Simulation summary

1. ScInGaN3 (scandium indium gallium nitride) in P3m1, no. 156: PBEsol elastic stiffness constant C13 101.0 GPa, elastic stiffness constant C33 398.6 GPa, elastic stiffness constant C44 94.87 GPa, νH 0.278, longitudinal acoustic velocity (polycrystalline average) 7.119 km/s, isotropic aggregate VS 3.948 km/s
2. ordered Zn0.5Cd0.5Te in P-4m2, no. 115: PBEsol elastic stiffness constant C13 38.18 GPa, elastic stiffness constant C33 61.72 GPa, elastic stiffness constant C44 24.28 GPa, νH 0.325, longitudinal acoustic velocity (polycrystalline average) 3.468 km/s, isotropic aggregate VS 1.764 km/s
3. HfWSi in P3m1: r2SCAN elastic stiffness constant C13 141.0 GPa, elastic stiffness constant C33 259.4 GPa, elastic stiffness constant C44 88.96 GPa, orientationally averaged unscreened plasma frequency 3.131 eV, basal-plane Drude plasma energy ħω_p 3.433 eV, Drude ħω_p (c-axis component) 2.418 eV
4. α-MoB2 in P6/mmm: r2SCAN elastic stiffness constant C13 227.8 GPa, elastic stiffness constant C33 408.0 GPa, elastic stiffness constant C44 157.0 GPa, orientationally averaged unscreened plasma frequency 8.435 eV, basal-plane Drude plasma energy ħω_p 8.085 eV, Drude ħω_p (c-axis component) 9.095 eV
5. ordered Ga0.5Al0.5N in P-4m2, no. 115: PBEsol elastic stiffness constant C13 153.7 GPa, elastic stiffness constant C33 274.0 GPa, elastic stiffness constant C44 164.6 GPa, νH 0.259, empirically estimated Vickers hardness 16.94 GPa, longitudinal acoustic velocity (polycrystalline average) 8.526 km/s
6. ordered Mg0.5Zn0.5Se in P3m1, no. 156: PBEsol elastic stiffness constant C13 37.24 GPa, elastic stiffness constant C33 96.50 GPa, elastic stiffness constant C44 15.25 GPa, νH 0.346, longitudinal acoustic velocity (polycrystalline average) 4.354 km/s, isotropic aggregate VS 2.113 km/s
7. YAlN2 (yttrium aluminum nitride) in P3m1, no. 156, (0001) biaxial strain, ε = -3%: PBEsol elastic stiffness constant C13 116.5 GPa, elastic stiffness constant C33 265.4 GPa, elastic stiffness constant C44 10.46 GPa, strain-induced change in total energy 15.01 meV atom⁻¹, average in-plane normal stress (+ tensile, − compressive) -5.872 GPa, νH 0.406
8. TaHfC2 in P4/mmm: PBEsol elastic stiffness constant C13 113.9 GPa, elastic stiffness constant C33 692.3 GPa, elastic stiffness constant C44 192.2 GPa, νH 0.203, longitudinal acoustic velocity (polycrystalline average) 6.574 km/s, isotropic aggregate VS 4.013 km/s